BaAg2SnSe3Te (P1), (001) biaxial strain, ε = -3%
functional: MS-B86bl
energy at which optical absorption first reaches 10 per micrometre: 1.726 eV
spectral reflectance at 589 nm: 28.28 %
refractive index at 589 nm: 3.190
extinction coefficient at 589 nm: 0.485
refractive index at 193 nm: 1.541
extinction coefficient at 193 nm: 1.949

CaSn2S3 (P-3m1)
functional: BEEF-vdW
energy at which optical absorption first reaches 10 per micrometre: 2.003 eV
spectral reflectance at 589 nm: 39.34 %
refractive index at 589 nm: 4.284
extinction coefficient at 589 nm: 0.573
refractive index at 193 nm: 1.077
extinction coefficient at 193 nm: 1.891

AgCoRhF6 (P312)
functional: r2SCAN meta-GGA
energy at which optical absorption first reaches 10 per micrometre: 2.202 eV
spectral reflectance at 589 nm: 15.45 %
refractive index at 589 nm: 2.259
extinction coefficient at 589 nm: 0.257
refractive index at 193 nm: 2.267

Al4Si3GeO14 (R-3m)
functional: GGA-PBEsol
energy at which optical absorption first reaches 10 per micrometre: 4.333 eV
spectral reflectance at 589 nm: 11.07 %
refractive index at 589 nm: 1.997
extinction coefficient at 589 nm: 0.000
refractive index at 193 nm: 2.178
extinction coefficient at 193 nm: 0.225

Cu2CoI4 (Fmm2), (001) biaxial strain, ε = +1.5%
functional: HSE06 hybrid DFT
energy at which optical absorption first reaches 10 per micrometre: 2.723 eV
spectral reflectance at 589 nm: 17.42 %
refractive index at 589 nm: 2.433
extinction coefficient at 589 nm: 0.000
refractive index at 193 nm: 2.441
extinction coefficient at 193 nm: 0.698

In4AlP4Sb (Imm2)
functional: HSE06 hybrid DFT
energy at which optical absorption first reaches 10 per micrometre: 2.506 eV
spectral reflectance at 589 nm: 30.74 %
refractive index at 589 nm: 3.466
extinction coefficient at 589 nm: 0.270
refractive index at 193 nm: 1.438
extinction coefficient at 193 nm: 2.595

Ga2Al3P5 (Cm), +1.5% uniaxial deformation along [100]
functional: r2SCAN meta-GGA
energy at which optical absorption first reaches 10 per micrometre: 3.407 eV
spectral reflectance at 589 nm: 27.04 %
refractive index at 589 nm: 3.167
extinction coefficient at 589 nm: 0.000
refractive index at 193 nm: 1.567
extinction coefficient at 193 nm: 3.036

Sr2Ca2AsBiO (I4mm)
functional: GGA-PBEsol
energy at which optical absorption first reaches 10 per micrometre: 1.907 eV
spectral reflectance at 589 nm: 36.71 %
refractive index at 589 nm: 3.845
extinction coefficient at 589 nm: 0.908
refractive index at 193 nm: 1.188
extinction coefficient at 193 nm: 1.751

thortveitite-type Sc2Ge2O7 (C2/m)
functional: r2SCAN meta-GGA
energy at which optical absorption first reaches 10 per micrometre: 5.492 eV
spectral reflectance at 589 nm: 9.863 %
refractive index at 589 nm: 1.916
extinction coefficient at 589 nm: 0.000
refractive index at 193 nm: 2.525
extinction coefficient at 193 nm: 0.707
experiment: refractive index 1.847

BaBiCuTe3 (Cmcm)
functional: B3PW91
energy at which optical absorption first reaches 10 per micrometre: 2.485 eV
spectral reflectance at 589 nm: 34.37 %
refractive index at 589 nm: 3.834
extinction coefficient at 589 nm: 0.021
refractive index at 193 nm: 1.504
extinction coefficient at 193 nm: 2.064

Na4Y2ScInS8 (C2/m), +3% equibiaxial strain in (100), other strain components zero
functional: HSE06 hybrid DFT
energy at which optical absorption first reaches 10 per micrometre: 3.462 eV
spectral reflectance at 589 nm: 17.68 %
refractive index at 589 nm: 2.451
extinction coefficient at 589 nm: 0.007
refractive index at 193 nm: 2.555
extinction coefficient at 193 nm: 1.439

As4Se2S3 (C2/c), -1.2% uniaxial strain along [100]
functional: MGGAC
energy at which optical absorption first reaches 10 per micrometre: 2.250 eV
spectral reflectance at 589 nm: 30.54 %
refractive index at 589 nm: 3.436
refractive index at 193 nm: 2.062
extinction coefficient at 193 nm: 1.764

Ru2As3Bi (Pm)
functional: HSE06 hybrid DFT
energy at which optical absorption first reaches 10 per micrometre: 1.295 eV
spectral reflectance at 589 nm: 46.14 %
refractive index at 589 nm: 4.750
extinction coefficient at 589 nm: 1.488
refractive index at 193 nm: 1.394
extinction coefficient at 193 nm: 2.990

In3Al2NSb4 (C2)
functional: r2SCAN meta-GGA
energy at which optical absorption first reaches 10 per micrometre: 1.360 eV
spectral reflectance at 589 nm: 38.36 %
refractive index at 589 nm: 3.865
extinction coefficient at 589 nm: 1.189
refractive index at 193 nm: 1.019
extinction coefficient at 193 nm: 2.300

CdTiO3 (Pnma), -0.8% uniaxial strain along [001]
functional: HSE06 hybrid DFT
energy at which optical absorption first reaches 10 per micrometre: 4.069 eV
spectral reflectance at 589 nm: 17.49 %
refractive index at 589 nm: 2.438
extinction coefficient at 589 nm: 0.000
refractive index at 193 nm: 1.748
extinction coefficient at 193 nm: 1.124

HfTiSi2C4 (P3m1)
functional: HSE06 hybrid DFT
energy at which optical absorption first reaches 10 per micrometre: 1.834 eV
spectral reflectance at 589 nm: 36.92 %
refractive index at 589 nm: 3.685
extinction coefficient at 589 nm: 1.190
refractive index at 193 nm: 2.954
extinction coefficient at 193 nm: 1.872

LiBSe2 (I-42d), -1.5% uniaxial deformation along [001]
functional: HSE06 hybrid DFT
energy at which optical absorption first reaches 10 per micrometre: 4.761 eV
spectral reflectance at 589 nm: 17.80 %
refractive index at 589 nm: 2.459
extinction coefficient at 589 nm: 0.000
refractive index at 193 nm: 3.142
extinction coefficient at 193 nm: 1.812

BaSrAgSb (F-43m)
functional: r2SCAN+rVV10
energy at which optical absorption first reaches 10 per micrometre: 0.740 eV
spectral reflectance at 589 nm: 30.31 %
refractive index at 589 nm: 2.903
extinction coefficient at 589 nm: 1.195
refractive index at 193 nm: 0.894
extinction coefficient at 193 nm: 1.505

Li3LaAs2 (P-3m1)
functional: evGW0@r2SCAN
energy at which optical absorption first reaches 10 per micrometre: 1.656 eV
spectral reflectance at 589 nm: 35.24 %
refractive index at 589 nm: 3.677
extinction coefficient at 589 nm: 0.916
refractive index at 193 nm: 1.658
extinction coefficient at 193 nm: 2.326

SrW2S6 (C2/m)
functional: HSE06 hybrid DFT
energy at which optical absorption first reaches 10 per micrometre: 1.604 eV
spectral reflectance at 589 nm: 30.50 %
refractive index at 589 nm: 2.965
extinction coefficient at 589 nm: 1.159
refractive index at 193 nm: 2.264
extinction coefficient at 193 nm: 1.462

SeO2 (Pmc21), +2% biaxial strain in the (010) plane, other dimensions held
functional: rev-vdW-DF2
remark: doubtful: it relaxed to a cell whose proportions differ from the given one's by over 8%
energy at which optical absorption first reaches 10 per micrometre: 3.730 eV
spectral reflectance at 589 nm: 16.22 %
refractive index at 589 nm: 2.349
extinction coefficient at 589 nm: 0.000
refractive index at 193 nm: 1.714
extinction coefficient at 193 nm: 1.518
experiment: unstrained SeO2 (P42/mbc): refractive index 1.76 (at 589 nm)

SrGe2Br6 (C2/m)
functional: HSE06 hybrid DFT
energy at which optical absorption first reaches 10 per micrometre: 4.146 eV
spectral reflectance at 589 nm: 15.14 %
refractive index at 589 nm: 2.274
extinction coefficient at 589 nm: 0.000
refractive index at 193 nm: 1.900
extinction coefficient at 193 nm: 1.970

MgPb3Se2Te2 (Cmmm)
functional: CAM-B3LYP
energy at which optical absorption first reaches 10 per micrometre: 3.920 eV
spectral reflectance at 589 nm: 28.02 %
refractive index at 589 nm: 3.249
extinction coefficient at 589 nm: 0.000
refractive index at 193 nm: 1.514
extinction coefficient at 193 nm: 3.525

YLuCd2P2O2 (P2/m), on the lattice of YLuZn2P2O2
functional: HSE06 hybrid DFT
energy at which optical absorption first reaches 10 per micrometre: 3.403 eV
spectral reflectance at 589 nm: 25.57 %
refractive index at 589 nm: 3.045
extinction coefficient at 589 nm: 0.021
refractive index at 193 nm: 1.745
extinction coefficient at 193 nm: 2.667

MgHg2Zn3Se6 (Pmm2)
functional: Hartree-Fock
energy at which optical absorption first reaches 10 per micrometre: 8.069 eV
spectral reflectance at 589 nm: 10.06 %
refractive index at 589 nm: 1.929
extinction coefficient at 589 nm: 0.000
refractive index at 193 nm: 2.180
extinction coefficient at 193 nm: 0.000

sodium hydrogen selenide (Cc)
functional: B3PW91
energy at which optical absorption first reaches 10 per micrometre: 5.144 eV
spectral reflectance at 589 nm: 7.456 %
refractive index at 589 nm: 1.751
extinction coefficient at 589 nm: 0.000
refractive index at 193 nm: 2.387
extinction coefficient at 193 nm: 0.571

krypton (Fm-3m)
functional: HISS
energy at which optical absorption first reaches 10 per micrometre: 9.778 eV
spectral reflectance at 589 nm: 3.000 %
refractive index at 589 nm: 1.419
extinction coefficient at 589 nm: 0.000
refractive index at 193 nm: 1.498
extinction coefficient at 193 nm: 0.000
experiment: Kr (solid, Fm-3m): refractive index 1.367 (at 589 nm, 67 K)

LiAg2Cl3 (Cmcm)
functional: DD-RSH-CAM
energy at which optical absorption first reaches 10 per micrometre: 6.294 eV
spectral reflectance at 589 nm: 8.838 %
refractive index at 589 nm: 1.846
extinction coefficient at 589 nm: 0.000
refractive index at 193 nm: 2.429
extinction coefficient at 193 nm: 0.231

Li7TaO6 (R3), +2.25% shear strain between [0001] and [11-20]
functional: r2SCAN meta-GGA
energy at which optical absorption first reaches 10 per micrometre: 5.262 eV
spectral reflectance at 589 nm: 9.480 %
refractive index at 589 nm: 1.890
extinction coefficient at 589 nm: 0.000
refractive index at 193 nm: 1.811
extinction coefficient at 193 nm: 1.177

InAl2GaAs2P2 (Cm)
functional: B3LYP
energy at which optical absorption first reaches 10 per micrometre: 3.476 eV
spectral reflectance at 589 nm: 25.88 %
refractive index at 589 nm: 3.071
extinction coefficient at 589 nm: 0.004
refractive index at 193 nm: 2.200
extinction coefficient at 193 nm: 3.013

BaSiO3 (P212121), -2.4% biaxial strain in the (001) plane
functional: r2SCAN meta-GGA
energy at which optical absorption first reaches 10 per micrometre: 6.628 eV
spectral reflectance at 589 nm: 7.131 %
refractive index at 589 nm: 1.729
extinction coefficient at 589 nm: 0.000
refractive index at 193 nm: 2.136
extinction coefficient at 193 nm: 0.092
experiment: unstrained BaSiO3 (P212121): refractive index 1.67

antimony trifluoride (Ama2)
functional: evGW0@PBEsol
energy at which optical absorption first reaches 10 per micrometre: 7.608 eV
extinction coefficient at 589 nm: 0.000